Simulation summary

crystal  symmetry  case  method  remark  result
thermal ALD of CoSi on Co/Si-terminated CoSi(100) from CoCl2, then Si2Cl6, then H2  -  doses: 10 Pa for 2 s then 100 Pa for 10 s then 100 Pa for 10 s, with 5 s purges  a mean-field microkinetic model on rev-vdW-DF2 (worse than guessing on published processes)  this model missed its lab check; growth from the precursor alone may be false; some by-products' volatility is assumed; rests on which adsorbates are assumed to crowd each other; the window has gaps; a dose's limit may be the assumed depth at some temperatures; near this end, growth may be false, as a reactant would probably just condense  lowest temperature of the ALD window (scanned from 50 to 400 °C) 175 °C
ZnInGaO4  R3m, rhombohedral  Pt_Ga center  DD-RSH-CAM  spin-orbit coupling matters here, and is left out; less sure for a partly filled d or f shell; the host's gap may be too wide  transition level above valence band (+1/0) 1.90 eV; transition level below conduction band (+1/0) 2.56 eV; transition level above valence band (0/-1) 3.13 eV; transition level below conduction band (0/-1) 1.34 eV